Task: estimate the r2SCAN+rVV10 result for the etch step (*C)2(*CH)CH + H2O(g) → (*C)2CH(OH) + *CH2 (H2O breaking the C-C dimer bond) on diamond(100)-(2×1), with one H on each dimer atom (1.01 nm² cell).
Answer: final-state length of the newly formed C–O bond 1.45 angstrom and final-state length of the newly formed C–H bond 1.07 angstrom